First-principles data

amorphous Al2O3 with 7.2 OH per nm², carrying the product of MoF6 → MoF5* + F* (with one of the surface's O pulled off it and onto the Mo in the product's settled form, so that the unit has no bond to the surface), reaction MoOF5* + H2 → MoHF5(OH)*, 10 Pa gas pressure, 1.11 nm² cell / transition-state theory on r2SCAN+rVV10 (remark: not checked against measurements; one patch of a glass that a learned potential made; the precursor's own reaction is doubtful; the product can fall back, so it assumes a further step that takes 1 s; the slab has a lower form; with estimated vibrations) / log10 of the net rate per site in s⁻¹, ignoring competing reactions (150 °C) -26.6 / log10 of the net rate per site in s⁻¹, ignoring competing reactions (250 °C) -23.7 / log10 of the net rate per site in s⁻¹, ignoring competing reactions (350 °C) -21.8 / log10 of the net rate per site in s⁻¹, ignoring competing reactions (450 °C) -20.4
Cl_i in a-In-Zn-O (In:Zn = 2:1), EF = E_CBM, with respect to ½Cl₂, site geometry at charge -1: chloride ion, d(Cl–Zn) = 2.43 Å, d(Cl–In) = 2.55 Å / HISS (remark: a learned potential made the glass; not checked against measurements; one site in one model) / formation energy (charge -1) -0.90 eV
two H sitting in one O vacancy of amorphous Ga-Zn oxide having Ga:Zn = 1:5, site mean / r2SCAN + transition-state theory (remark: a learned potential made the glass; not checked against measurements) / log10 of the lowest-barrier hop's rate per second (charge 0, H moves among the metals, at 100 °C) 4.7 / log10 of the lowest-barrier hop's rate per second (charge 0, H moves among the metals, at 250 °C) 7.1 / log10 of the lowest-barrier hop's rate per second (charge 0, H moves among the metals, at 400 °C) 8.5
N(CH₃)₃ transfer from adsorbed AlH₃(N(CH₃)₃) to the Ru(0001) surface (leaving adsorbed AlH₃) / rev-vdW-DF2 (remark: this method missed its lab check; it probably has a faster way to split) / activation barrier from the adsorbed reactant 1.38 eV / energy of the transition state relative to the gas-phase reactant -2.78 eV
rhombohedral ZrCl (zirconium monochloride) (R3̄m, no. 166), geometry optimized at the r²SCAN level / r2SCAN + Boltzmann transport with a constant mean free path (remark: not checked against measurements; without dispersion, so weakly bound layers or chains may lie too far apart; the lattice has imaginary phonons at 295 K in one or more functionals) / transverse orbital magnetoresistance Δρ/ρ (averaged over three axes, with field times mean free path at 100 T nm) 1.4 % / transverse orbital magnetoresistance Δρ/ρ (averaged over three axes, with field times mean free path at 1000 T nm) 74 % / longitudinal orbital magnetoresistance Δρ/ρ (averaged over three axes, with field times mean free path at 100 T nm) 0.31 % / longitudinal orbital magnetoresistance Δρ/ρ (averaged over three axes, with field times mean free path at 1000 T nm) 2.3 %
amorphous InGaZnO4 of low density (4.75 g/cm³), Zn atom (bonded to 4 O at 1.89 to 2.06 Å), defect-free, quenched sample 5 / HSE06 on r2SCAN geometries (remark: such values missed their lab check; a learned potential made the glass) / quadrupole coupling C_Q of ⁶⁷Zn 26.1 MHz
gas-phase dissociative electron attachment e⁻ + SnMe3Ph → SnMe3 + Ph⁻ / PBE0-D3(BJ)//ωB97X-D3(BJ) (remark: not checked against measurements) / thermochemical threshold energy at 0 K 2.38 eV
a-Al₃O₃N, reaction Al-N + H2O → Al-OH + H-N of one molecule with one Al-N bond, for a representative 1.82 Å bond between the Al under attack (bound to 2 O, 2 N) and the leaving-group N (bound to 4 Al, at 106°, 115° and 127° to the bond) / PBE0-D3(BJ) on r2SCAN+rVV10 geometries (remark: barely checked against measurements; a learned potential made the glass; other bonds change too; probably about 0.2 eV too low, to judge by coupled cluster on molecules; the search is unsure in glasses with a metal; the attacked bond doesn't fully break) / transition-state energy (relative to the free gas and the empty glass) 1.83 eV